Calculated properties

Compound, Symmetry, Theory, Result
Ag2BiO4, I41/a, DFT-HSE06, net moment 0.1 μB/atom
Ti3W10C13, P-6, DFT-r2SCAN, energy of formation -0.1 eV/atom